First-principles data

Cu1 Hf1 Lu1 S4(210) surface [P4122]
functional: DFT-r2SCAN
surface energy σ: 0.79 J m⁻²

F8 Ta1 Tl1 [P-1]
functional: r2SCAN+rVV10
atomic volume: 15.9 Å^3/atom